Simulation summary

1. clean Mo(110) surface, full inhibitor layer of pinacolborane (bound by HBpin → BC6H12O2* + ½ H2), surface cell area 1.54 nm², 2.6 molecules nm⁻²: r2SCAN+rVV10 (remark: this method missed its lab check on layers' densities and losses; this form may be reached only by further steps) average reaction energy per molecule -2.12 eV, ΔEr of re-attaching the weakest-held molecule -2.15 eV
2. Co(CO)2(a) → Co(CO)(a) + CO(a) on the cobalt (0001) surface: optB88-vdW//rev-vdW-DF2 (remark: this method puts whole depositions too far uphill) ΔE_rxn (species adsorbed separately) 0.18 eV
3. gas-phase dissociative electron attachment e⁻ + Hguan → CH3CHNC(N(CH3)2)NHCH(CH3)2 + CH3⁻, parent molecule: N,N'-diisopropyl-N'',N''-dimethylguanidine: r2SCAN-D4//ωB97X-D3(BJ) (remark: not checked against measurements) thermodynamic energy threshold E_thr at 0 K 2.93 eV
4. TiO2 in the rutile structure, (110) film strained 25% of the way to the lattice of WO2, space group Imma, the ideal rutile cell's axes a ≤ b: PBEsol (remark: not checked against measurements) lattice parameter a 4.637 Å, lattice parameter b 4.637 Å, unit-cell edge length c 2.897 Å, volume per formula unit 31.14 Å3, max(abs(α − 90°), abs(β − 90°), abs(γ − 90°)) 0.8 °
5. amorphous Al2O3/bixbyite In2O3(001) heterostructure containing a near-interface Cu_In center with extra H, at a depth of 3.7 Å from interface 1 in bixbyite In2O3: r2SCAN (remark: one site in one model; not checked against measurements) defect passivation energy for atom exchange with H2 molecules at a mid-gap Fermi level in bixbyite-type In2O3 (negative when exothermic) -1.67 eV
6. clean Ru(10-10) surface, reaction H2 → H* + H*, in-plane cell area 0.92 nm²: RPBE//r2SCAN+rVV10 (remark: not checked against measurements; its electronic state is in doubt; r2SCAN+rVV10's magnetism here may be an artefact) reaction energy before product desorption, relative to the separated reactants -0.83 eV
7. gas-phase reaction Al(CH3CH(CH3)O)Cl2 → Al(CH3)Cl2 + CH3CHO: r2SCAN-D4//PBE0-D3(BJ) (remark: not checked against measurements) reaction enthalpy ΔrH at T = 298 K 158.8 kJ/mol
8. NiCp(NO) adsorbed on Ni/Si-terminated NiSi(010) (axes b < a < c): r2SCAN+rVV10//rev-vdW-DF2 (remark: the same calculation in rev-vdW-DF2 missed its lab check) binding energy to the surface (negative if bound) -3.32 eV, ΔEf (vs. Ni(s), CH4(g), NH3(g), H2O(g), H2(g)) 7.07 eV
9. oxygen vacancy with incorporated hydrogen near the interface of amorphous SiO2 on amorphous InGaZnO4, model 2, 0.5 Å from interface 1 on the amorphous InGaZnO4 side: HSE06 (remark: one site in one model) total spin magnetic moment (q = +1) 0.00 Bohr magnetons, shortest interatomic distance from the H atom to a bonded neighbour, Si, charge state +1 1.481 Å, intrinsic atomic orbital (IAO) partial charge of H in charge state +1 -0.22 e
10. e + SiH3(C2H3) → SiH3⁻ + C2H3 (dissociative attachment, gas phase): PBE0-D3(BJ)//ωB97X-D3(BJ) (remark: not checked against measurements) thermodynamic energy threshold E_thr at 0 K 2.62 eV
11. bilayer of MoSSe (S-Mo-Se from the bottom) on WSe2 sliding from AbA BaB to AbA CbC stacking, stacking listed bottom to top, anions in uppercase, layers strained to a common in-plane lattice constant: r2SCAN+rVV10 (remark: not checked against measurements) interlayer binding energy per unit area in the AbA BaB configuration 21.92 meV Å⁻², barrier to interlayer sliding (initial stacking AbA BaB) 22.68 meV per unit cell, activation energy per unit area for sliding away from the AbA BaB registry 2.451 meV Å⁻², energy barrier Eb for sliding away from the AbA CbC registry 5.95 meV per unit cell, peak shear stress between the layers on leaving the AbA BaB registry 541 MPa
12. amorphous SiO2 with 4.1 F per nm², etch step (*O)2SiF2 + HF(g) + NH3(g) → (*O)SiF3 + *OH + NH3(g) (HF breaking the Si-O back bond, with NH3 as the proton's relay), at the Si that starts bonded to F at 1.56, F at 1.58, O at 1.60 and O at 1.61 Å, whose 1.61 Å bond breaks, 1.45 nm² cell: r2SCAN+rVV10 (remark: one patch of a glass that a learned potential made; one site of one small amorphous model; the saddle covers only a later part of the step; the surface is metastable, as it has a lower form; so low a frequency is only rough) lower bound for the imaginary wavenumber at the transition state 154 cm^-1
13. SiO2 on Si(001) (model 4), mean line of the regular Si atoms inside the amorphous SiO2 in a stack: r2SCAN ΔSCF on HSE06 geometries (remark: one small model of the interface; includes this model's interface dipole) binding-energy separation between the Si 2p core level and the VBM of Si (calibrated with one measured line) 103.51 eV
14. HfZrO4 [Pc], Si on Hf's site, polar orthorhombic phase, Hf and Zr in alternate (001) planes, charge 0, C1 symmetry, local vibrational mode: the 2nd highest of 3: RPBE at r2SCAN's lattice (remark: its lab check passed, but had no case like this; the structure may be metastable in r2SCAN) harmonic frequency 908 cm^-1
15. the aqueous oxidation of the Ge-Si bond of GeH(SiH3)F-SiH3 (a cluster model of SiGe) by peracetic acid, 3 further explicit waters, etchant at 1 mol/L, multistep oxidation: ωB97M-V/SMD//B3LYP-D4 (remark: this method missed its lab check; ωB97M-V's barriers for Ge and SiGe are far above those from measured etch rates) gas-phase electronic contribution to the activation free energy at 25 °C 21.7 kJ/mol, implicit-solvent correction to the activation free energy at 25 °C 9.1 kJ/mol, ΔZPVE term in ΔG‡ (25 °C) 2.2 kJ/mol, finite-temperature enthalpy correction to the Gibbs free energy barrier (without ZPVE) at 25 °C -1.7 kJ/mol, -TΔS term in the Gibbs free energy barrier at 25 °C 57.4 kJ/mol
16. Ge, Zn in an interstitial position, electrically neutral: HSE06 (partly with r2SCAN force constants) + T-matrix (remark: not checked against measurements; from a small supercell, whose images affect the defect strongly) phonon frequency at the scattering resonance 3.9 THz
17. InGaZnO4 [P2/m], Au on Ga's site, Ga and Zn ordered in rows, charge +1, spin 1/2, about Cs symmetry, nucleus: Au with 5 O at 1.98 to 2.24 Å, part of the defect, 2.24 Å from the atom with the most spin: DD-PBE0 on HSE06 geometries atomic spin population (Voronoi partitioning) 0.241 electrons
18. Si, Ca in an interstitial position, charge +1, spin 1/2, about C3v symmetry, nucleus: Si with 4 Si at 2.35 to 2.36 Å, 4.56 Å from the atom with the most spin, mean of 3 alike: r2SCAN on HSE06 geometries (remark: probably depends on the cell's size) atomic spin population (Voronoi partitioning) 0.006 electrons
19. an N vacancy near the interface of Si3N4 on the polar faces of GaN, 1.5 Å into the amorphous Si3N4 from interface 1, the Ga face, (0001), of GaN against Si3N4, at a site bonded to 1 Ga + 2 Si: HISS (remark: one site in one model; the defect moves or rebonds away from this site; the same calculation in HSE06 missed its lab check) effective U for charge state 0 -0.71 eV
20. splitting of chemisorbed SiH2F into adsorbed SiH2 and a fluorine adatom on Si-terminated NiSi2(111): rev-vdW-DF2 F-Si separation at the saddle point for the dissociating bond 1.79 Å, ν_imag of the transition state (magnitude, slab frozen) 144 cm^-1, q_Bader(ads) at the TS -0.14 e, ΔZPE‡ (forward) -0.02 eV
21. bare Cu(111), ordered monolayer of the phosphonic acid C18H39O3P (R-PO(OH)2 → RPO3H* + ½ H2, R = octadecyl), 3.64 molecules per nm², 1 per cell: rev-vdW-DF2 (remark: this kind of calculation missed its lab check; such changes were mostly too negative) work-function modification Δϕ due to the coating -0.94 eV
22. (10-10) surface of β-Si3N4 with NH2 and NH coverages of 4.5 and 4.5 nm⁻², Hf atom (bonded to 4 Cl, and to 2 N of the surface) of intact adsorbed HfCl4, 0.76 nm⁻² coverage: PBEsol ΔSCF on r2SCAN+rVV10 geometries (remark: not checked against measurements; less sure for a transition metal in a compound) Hf 4f7/2 core-level shift with respect to Hf bound to 4 Cl atoms in gaseous HfCl4 -3.20 eV
23. amorphous In2O3, O atom (bonded to 4 In at 2.14 to 2.35 Å), defect-free, quenched sample 1: HSE06 on r2SCAN geometries (remark: such values missed their lab check; a learned potential made the glass) ¹⁷O quadrupolar coupling constant C_Q -2.32 MHz
24. the reaction CO2* → CO* + O* on Rh(211) precovered with 15.0 O per nm², 1.07 nm² cell: harmonic transition-state theory on r2SCAN+rVV10//rev-vdW-DF2 (remark: the same calculation in rev-vdW-DF2 missed its lab check on clean surfaces' barriers; the barrier may be too high, as the path starts above the reactants' lowest state; the layer rearranges into a higher form than its reference, and a lower one may exist; the search may have missed a lower arrangement of the layer; the slab's lower magnetic state isn't used) base-10 logarithm of the reaction probability per incident gas molecule at 300 °C, if not blocked by the layer -21.1